Simulation summary

Crystal & Case & Functional & Solution energy of Sb [eV] & Dissolution energy of antimony at saturation [eV] & Lattice volume change per dissolved antimony atom [Å^3] \\
\hline
hexagonal niobium disilicide & dilute Sb dopant & r2SCAN meta-GGA & 1.20 & 1.29 & 9.1 \\